Crystal  Symmetry  Functional  Remark  Excess enthalpy over a mechanical mixture of R-3m KRuO3 and R-3m KFeO3 [meV/atom]
K2FeRuO6  No. 160  PBEsol  doubtful: the cell and its end members may not have kept one structure  -28.46